Calculated properties

Q: What does GGA-PBEsol give for Si on O's site in ZnInGaO4 (R3m) (ordered model, (1 Zn + 3 In)-coordinated O site, charge +4, Si relaxed off the site, like an interstitial beside a vacancy) (remark: its small supercell probably lowers the symmetry; rough, as an atom is too loosely held to be harmonic)?
A: The on-site IFC of Si (softest axis) is 28.3 eV/Å², the intermediate principal on-site spring constant k_mid of silicon is 42.1 eV/Å² and the on-site IFC of Si (stiffest axis) is 44.6 eV/Å².